Computed values

Q: What does r²SCAN give for Sc₂AuGa₃ (Pmm2)?
A: The net magnetization is 0.03 μB per atom.

Task: estimate the r²SCAN result for K₄YNp₃O₁₂ (Im3̄m).
Answer: net magnetization 0.00 μB per atom

Task: estimate the r²SCAN result for Mn₄Ir₇Ge₆ (Im3̄m).
Answer: net magnetization 1.09 μB per atom

Task: estimate the r²SCAN result for CaCu₃O₄ (Cmmm).
Answer: net magnetization 0.00 μB per atom